DFT results

Q: What does SOGGA give for a ZrNbAlC(112̄0) slab in No. 187 (7.9 Å thick)?
A: The N(E) within ~0.2 eV of EF is 0.576 states/eV per atom.

Task: estimate the r2SCAN result for a thin (101̄0)-oriented layer of Sc₃IrGa₂Al₃ (about 12 Å thick, orientation given in the ordered crystal's axes, with tin in place of the outermost gallium) (remark: doubtful: the average over energy may be far from the value at the Fermi level itself, and can even change the other way).
Answer: N(E) within ~0.2 eV of EF 0.625 states/eV per atom

Q: What does LDA give for the (110) surface of Sc6As2S in C2/m (14.1 Å film)?
A: The N(E) within ~0.2 eV of EF is 1.291 states/eV per atom.

Q: What does r2SCAN+rVV10 give for Cu₂Ni₃Ge₂ in No. 166?
A: The N(E) within ~0.2 eV of EF is 0.427 states/eV per atom.

Q: What does HISS give for YRh₂GaSi in No. 129?
A: The N(E) within ~0.2 eV of EF is 0.436 states/eV per atom.

Task: estimate the MS-B86bl result for a Pt₂Pd(110) slab in No. 139 (3.9 Å thick) (remark: doubtful).
Answer: N(E) within ~0.2 eV of EF 1.778 states/eV per atom

Q: What does PBEsol give for an UPtSn(101̄0) slab in No. 189 (6.3 Å thick)?
A: The N(E) within ~0.2 eV of EF is 2.512 states/eV per atom and the spin polarization ratio near the Fermi energy is 71.93 %.

Q: What does r2SCAN give for a TaNbCN(112̄0) slab in No. 156 (7.4 Å thick)?
A: The N(E) within ~0.2 eV of EF is 0.567 states/eV per atom.

Task: estimate the r2SCAN+rVV10 result for a Ru₃Rh₂CoAl₆(001) slab in No. 71 (12.5 Å thick).
Answer: N(E) within ~0.2 eV of EF 0.398 states/eV per atom

Q: What does HSE06 give for LaScNi₂Si₂ in No. 164?
A: The N(E) within ~0.2 eV of EF is 0.311 states/eV per atom.

Q: What does HSE06 give for the (010) surface of Ti4In in Immm (3.9 Å film)?
A: The N(E) within ~0.2 eV of EF is 0.469 states/eV per atom.

Q: What does r2SCAN+rVV10 give for a Ni₅Ga₂Si(100) slab in No. 139 (9.1 Å thick)?
A: The N(E) within ~0.2 eV of EF is 0.722 states/eV per atom.

Q: What does PBEsol+D3 give for a BaCaZnIn(110) slab in No. 216 (13.9 Å thick) (remark: doubtful)?
A: The N(E) within ~0.2 eV of EF is 0.911 states/eV per atom.

Q: What does HSE06 give for the (010) surface of Sc3Mn2PdGe3 in Amm2 (16.9 Å film) (remark: not the ground state)?
A: The N(E) within ~0.2 eV of EF is 0.319 states/eV per atom, the spin polarization ratio near the Fermi energy is 16.78 % and the maximum atom-resolved spin moment is 4.130 μB.

Q: What does OFR2 give for AuAgIn4 in P4/mmm?
A: The N(E) within ~0.2 eV of EF is 0.359 states/eV per atom.

Task: estimate the HSE06 result for a thin (100)-oriented layer of PdAu₄In (slab thickness of about 9 Å, surface indexed in the ordered cell) (remark: doubtful).
Answer: N(E) within ~0.2 eV of EF 0.418 states/eV per atom